Calculated properties

Ag₂CdTiS₂Te₂ in Fmm2 was studied in PBEsol+DMFT, where its largest screened d-shell local moment in the paramagnetic phase equals 0.000 Bohr magnetons and its max. instantaneous d moment equals 1.504 Bohr magnetons.
Within HSE03, WC-type molybdenum monocarbide (-2% equibiaxial strain in (0001)) is found to have a volume of 9.8 Å³/atom.
Within DFT-r2SCAN, Cr₄N in Cmmm is found to have a volume of 10.3 Å³/atom.
Within DFT-HSE06, Sr4P2BrI in R-3m is found to have a calculated band gap of 2.36 eV.
Within PBEsol+D3(BJ), Cd4SSeTe2 in P3m1 is found to have a lowest ω_opt(Γ) (< 0 if imaginary) of 16.89 cm⁻¹.
Within vdW-DF-cx, Pd₃Pt₅In₄ in P-1 (remark: doubtful: it includes the strain energy of another functional's geometry) is found to have a mixing enthalpy with respect to C2/m Pd₂In and C2/m Pt₂In of -16.37 meV atom⁻¹.
Within PET-MAD-S 1.6 (machine-learned potential), ScAlPAs in R3m (+0.5% biaxial strain in the (11-20) plane) is found to have a volume of 24.6 Å³/atom.
Within PET-OMat-S (machine-learned potential), NbMo₃ in Fm-3m is found to have a formation energy from the elements of -0.07 eV/atom.
Within GW (G0W0 from r²SCAN), Ga₂Al₃P₄As in Imm2 (under 2 GPa) is found to have a calculated minimum direct energy gap of 2.331 eV.
IrRh₂Zn in Cmmm was studied in DFT-HSE06, where its lowest ω_opt(Γ) (< 0 if imaginary) equals 68.07 cm⁻¹.
Within DFT-PBEsol, lanthanum orthoantimonate in I4₁/a is found to have an incompressibility of 121 GPa.
Within HSE12s, NiAs-type AlP in P63/mmc (at 2 GPa) (remark: without LO-TO splitting) is found to have a highest Γ-point phonon frequency of 475 cm⁻¹.